DFT (LDA) run on 1T-TiTe2, Sb atom occupying a Te lattice site, 1 of 18 replaced (remark: doubtful: it includes the strain energy of another functional's geometry) finished: energy of substitution = 1.01 eV
DFT-PBEsol run on Ge3SiO8 (C2), In substituting for Ge (site 2 of 2), 1 in 6 finished: energy of substitution = 3.53 eV
DFT-PBEsol run on HfTiB4 (P6/mmm, #191), vanadium atom occupying a Ti lattice site, 1 of 4 replaced finished: energy of substitution = 1.15 eV
optB86b-vdW run on PtCu3 (Pm-3m), Ir substituting for Pt, 1 in 8 (remark: doubtful: it includes the strain energy of another functional's geometry) finished: energy of substitution = 1.15 eV